First-principles data

formula & symmetry & system & method & remark & isotropic ²⁵Mg hyperfine coupling a [MHz] & axial ²⁵Mg hyperfine coupling b (A∥ = a + 2b) [MHz] \\
\hline
MgO & Fm-3m & B on Mg's site next to B on Mg's site, charge -1, spin 1/2, about C2v symmetry, nucleus: Mg with 6 O at 2.03 to 2.18 Å, 2.67 Å from the atom with the most spin, mean of 4 alike & PBEsol on HSE06 geometries & the isotropic part lacks core polarization & 0.60 & 0.12 \\
θ-aluminum oxide & #12 & nearest-neighbor $\mathrm{Mg_{Al}}$–$\mathrm{V_{Al}}$ pair, charge -1, spin 3/2, on the Al site with 4 O at a mean 1.77 Å and the Al site with 6 O at a mean 1.93 Å, about Cs symmetry, nucleus: Mg with 6 O at 1.99 to 2.15 Å, part of the defect, 3.56 Å from the atom with the most spin & PBEsol on HSE06 geometries & the ground state is unsure; the isotropic part lacks core polarization & 0.28 & -0.06 \\